Calculated properties

Crystal	Symmetry	System	Theory	Result
GaN (gallium mononitride)	P63mc, #186	P substituting for N at an a-type threading edge dislocation (TED), Burgers vector 1/3⟨11-20⟩, line along [0001], glide plane (1-100), core structure: 8 ring, one defect per 10.4 Å of line	r2SCAN	d_min(P–X) in bulk, X = any neighboring atom, charge state 0 2.20 Å; Löwdin charge of P in the bulk, charge state 0 -0.21 e; ΔV_rel (bulk, q = 0) 14.3 Å^3
SiC	F-43m	P on C's site at the C core of the 90° Shockley partial, Burgers vector 1/6⟨112⟩, line along ⟨110⟩, glide plane (111), core structure: glide set, with the double-period reconstruction, one defect per 12.3 Å of line	r2SCAN	d_min(P–X) in bulk, X = any neighboring atom, charge state +1 2.15 Å; Löwdin charge of P in the bulk, charge state +1 -0.09 e